Calculated properties

Cu/Cu(111), single adatom at a B-type step with alternating Cu and Ru edge atoms was studied in r2SCAN+rVV10 (remark: the added element's arrangement is assumed), where its energy at the lower step edge relative to the terrace equals -0.863 eV.
a single molybdenum adatom at an A-type step, with its square microfacet, on Rh(111) was studied in RPBE (remark: the adatom is metastable, as it's lower once it enters or rearranges the surface), where its energy at the lower step edge relative to the terrace equals -0.998 eV.
a single Ir adatom at a B step (with a triangular microfacet), with In in every second site of its edge, of Ir(111) was studied in RPBE (remark: the adatom is metastable, as it's lower once it enters or rearranges the surface; the added element's arrangement is assumed), where its energy at the lower step edge relative to the terrace equals -0.898 eV.